Simulation summary

Calculations on a (20-21) slab of MoRu₃ (space group P6₃/mmc) with r²SCAN yield a WF of 4.8 eV.
Calculations on MgZn₂FeSn₂O₈ (space group P222₁) with r²SCAN+U yield a maximum atomic magnetic moment μ_max of 3.45 Bohr magnetons, a magnetisation μ_0M of 0.00 T and an energy gain of the FM state over the most stable alternative spin configuration of -1 meV per magnetic atom.